DFT results

- ordered Sc0.4Ga0.6N in #36: DFT-r2SCAN density 4.91 g/cc, ΔE vs. competing phases 157 meV/atom, cohesive energy per atom 5.16 eV/atom
- Mn3N4 in #164: r²SCAN+rVV10 rigidity modulus 37 GPa, elastic modulus (E) 97 GPa
- SnAlMn4Ge in #129: DFT-r2SCAN V/N 15.8 Å3/atom
- Ru2SrAs2 in #139: DFT-r2SCAN net magnetic moment μ 0.00 μ_B/atom